1. gaseous Mn(CO)⁻, quintet, anion of: carbonylmanganese: ωB97X-D3(BJ) harmonic vibrational wavenumber (mode 1 of 4, in increasing order) 184 cm⁻¹, harmonic vibrational wavenumber (mode 2 of 4, in increasing order) 201 cm⁻¹, harmonic vibrational wavenumber (mode 3 of 4, in increasing order) 286 cm⁻¹, harmonic vibrational wavenumber (mode 4 of 4, in increasing order) 1900 cm⁻¹
2. β-Si3N4, Mg_Si, charge -2, Cs symmetry, local vibrational mode: the highest of 3, mostly of atoms other than the defect's Mg: HSE06 at r2SCAN's lattice harmonic frequency 1219 cm⁻¹
3. (OH + H)/Si(100)-(2×1) with one pair on every dimer and all pairs oriented alike along the row, band of the symmetric Si-O stretch of O bonded to two Si (mixed with the symmetric Si-C stretch of CH3 bonded to Si; motion of the slab's own bonds; one mode per cell) at the reacting site after the step O-H* + SiMe3(NMe2) → O-SiMe3* + HNMe2, 1.2 nm² cell: r2SCAN+rVV10 (remark: the product may have lower forms) harmonic vibrational frequency 555 cm⁻¹, harmonic wavenumber with deuterium substituted for hydrogen 518 cm⁻¹
4. gaseous POCl2⁻, singlet, anion of: dichlorooxophosphorus: ωB97X-D3(BJ) harmonic vibrational wavenumber (mode 1 of 6, in increasing order) 153 cm⁻¹, harmonic vibrational wavenumber (mode 2 of 6, in increasing order) 230 cm⁻¹, harmonic vibrational wavenumber (mode 3 of 6, in increasing order) 288 cm⁻¹, harmonic vibrational wavenumber (mode 4 of 6, in increasing order) 366 cm⁻¹, harmonic vibrational wavenumber (mode 5 of 6, in increasing order) 436 cm⁻¹, harmonic vibrational wavenumber (mode 6 of 6, in increasing order) 1238 cm⁻¹
5. hydroxylated monoclinic HfO2(-111), with 2.3 terminal OH and 2.3 bridging OH per nm², band of the antisymmetric deformation of CH3 bonded to C (2 modes per cell) at the reacting site after the step O-H* + ZnEt2 → O-ZnEt* + C2H6, 1.3 nm² cell: r2SCAN+rVV10 (remark: such values missed their lab check in r2SCAN+rVV10; the product may have lower forms) intensity-weighted mean harmonic frequency 1496 cm⁻¹, harmonic wavenumber with deuterium substituted for hydrogen 1077 cm⁻¹
6. beta-Ga2O3, Ge_Ga-H_i complex, charge 0, at a 4-fold site of Ga, C1 symmetry, local vibrational mode: the highest of 3, mainly a stretch of Ge-H: PBEsol at r2SCAN's lattice harmonic frequency 1891 cm⁻¹
7. quartz (SiO2) [P3221], As_Si-C_O complex, charge 0, C1 symmetry, local vibrational mode: the highest of 2, mainly a stretch of O-C: PBEsol at r2SCAN's lattice (remark: its lab check passed, but had no case like this) harmonic frequency 1322 cm⁻¹
8. cubic Y2O3 [Ia-3], Al_Y-H_i complex, charge +1, C1 symmetry, local vibrational mode: the 5th highest of 6, mainly a stretch of O-Al: r2SCAN meta-GGA (remark: its lab check passed, but had no case like this; the structure may be metastable in r2SCAN; may lie within the host's longitudinal optical band) harmonic frequency 641 cm⁻¹
9. Ge(110) with adsorbed H covering the rest of the surface, gain peak (mostly the Ge-H stretch of GeH bonded to three Ge) in the infrared difference spectrum (after less before, reacting groups only, field normal to the surface, 20 cm-1 line width) of the step GeH3* → GeH* + H2(g) (at two bonded surface atoms (Ge-GeH3 and Ge-H)), 1.4 nm² cell: r2SCAN+rVV10 (remark: the product may have lower forms) harmonic vibrational frequency 2068 cm⁻¹
10. hydroxylated α-Al2O3(0001), with 15.3 bridging OH per nm², band of the O-H stretch of hydrogen-bonded OH bonded to two Al (one mode per cell) at the reacting site after the step O-H* + SiMe2(NMe2)2 → O-SiMe2(NMe2)* + HNMe2, 1.4 nm² cell: r2SCAN+rVV10 (remark: such values missed their lab check in r2SCAN+rVV10; the product may have lower forms) harmonic vibrational frequency 3152 cm⁻¹, harmonic wavenumber with deuterium substituted for hydrogen 2301 cm⁻¹
11. (0001)-oriented SiC (4H polytype) with one hydrogen atom bonded to each uppermost silicon atom, band of the Si-H stretch of SiH bonded to three C (12 modes per cell), 1.0 nm² cell: DFT (PBEsol) intensity-weighted mean harmonic frequency 2131 cm⁻¹
12. gaseous FeS2⁻, sextet, anion of: iron disulfide: ωB97X-D3(BJ) harmonic vibrational wavenumber (mode 1 of 4, in increasing order) 27 cm⁻¹, harmonic vibrational wavenumber (mode 2 of 4, in increasing order) 29 cm⁻¹, harmonic vibrational wavenumber (mode 3 of 4, in increasing order) 427 cm⁻¹, harmonic vibrational wavenumber (mode 4 of 4, in increasing order) 577 cm⁻¹
13. bare AlN(10-10), band of the umbrella of CH3 bonded to N (mixed with the antisymmetric deformation of CH3 bonded to N; the lower in wavenumber of 2 such; one mode per cell) at the reacting site after the step SiMe3(NMe2) → SiMe3* + NMe2*, 0.9 nm² cell: rev-vdW-DF2 (remark: the product may have lower forms) harmonic vibrational frequency 1362 cm⁻¹
14. C [Fd-3m], Be_C-H_i complex, charge -1, Cs symmetry, local vibrational mode: the highest of 3: r2SCAN meta-GGA harmonic frequency 2855 cm⁻¹, harmonic wavenumber with deuterium substituted for the hydrogen atom of the defect 2093 cm⁻¹
15. bixbyite In2O3 [Ia-3], C on O's site next to Zn on In's site, charge +3, C1 symmetry, local vibrational mode: the 2nd highest of 3: r2SCAN meta-GGA (remark: its lab check passed, but had no case like this) harmonic frequency 1295 cm⁻¹, ω_harm (¹²C → ¹³C at the defect's C) 1266 cm⁻¹, harmonic frequency ω with an O atom 1.29 Å away from the defect's C labeled as ¹⁸O instead of ¹⁶O 1271 cm⁻¹
16. gaseous LaCl2I, name: dichloroiodolanthanum: ωB97X-D3(BJ) harmonic vibrational wavenumber (mode 2 of 6, in increasing order) 48 cm⁻¹, harmonic vibrational wavenumber (mode 3 of 6, in increasing order) 62 cm⁻¹, harmonic vibrational wavenumber (mode 4 of 6, in increasing order) 199 cm⁻¹, harmonic vibrational wavenumber (mode 5 of 6, in increasing order) 333 cm⁻¹, harmonic vibrational wavenumber (mode 6 of 6, in increasing order) 347 cm⁻¹
17. wurtzite GaN [P63mc], Si_Ga, charge +1, C3v symmetry, local vibrational mode: the 3rd highest of 5, mainly a stretch of N-Si: PBEsol at r2SCAN's lattice (remark: may lie within the host's longitudinal optical band) harmonic frequency 742 cm⁻¹
18. OH-terminated monoclinic ZrO2(-111) (4.5 bridging OH nm⁻²), band of the O-H stretch of weakly hydrogen-bonded OH bonded to two Zr (one mode per cell) at the reacting site after the step O-H* + HfCl4 → O-HfCl3* + HCl, 1.3 nm² cell: DFT (PBEsol) (remark: such values missed their lab check in r2SCAN+rVV10; the product may have lower forms) harmonic vibrational frequency 3483 cm⁻¹
19. (0001) facet of hexagonal wurtzite ZnO hydroxylated to 5.6 bridging OH sites per nm², band of the bend of OH bonded to three Zn (the higher in wavenumber of 2 such; 9 modes per cell), 1.1 nm² cell: DFT (PBEsol) (remark: such values missed their lab check in r2SCAN+rVV10; the slab has an unscreened polarization field) intensity-weighted mean harmonic frequency 585 cm⁻¹
20. cubic GaAs, N_As-H_i complex, charge +1, C3v symmetry, local vibrational mode: the highest of 4, mainly a stretch of N-H: HSE06 at r2SCAN's lattice harmonic vibrational frequency (64-site supercell, single k-point) 3413 cm⁻¹
21. gaseous IrBr2, name: iridium dibromide: ωB97X-D3(BJ) harmonic vibrational wavenumber (mode 1 of 4, in increasing order) 48 cm⁻¹, harmonic vibrational wavenumber (mode 2 of 4, in increasing order) 48 cm⁻¹, harmonic vibrational wavenumber (mode 3 of 4, in increasing order) 256 cm⁻¹, harmonic vibrational wavenumber (mode 4 of 4, in increasing order) 313 cm⁻¹